Formula & System & Functional & Nuclear quadrupole coupling constant (NQCC) of gallium-69 [MHz] & net spin within the atom's Voronoi cell [electrons] \\
\hline
gallium nitride & Cd replacing Ga paired with Sn replacing Ga, charge +1, spin 1/2, about Cs symmetry, nucleus: Ga with 4 N at 1.93 to 1.95 Å, 1.95 Å from the atom with the most spin, mean of 2 alike & DD-PBE0 on HSE06 geometries & 14.1 & -0.005 \\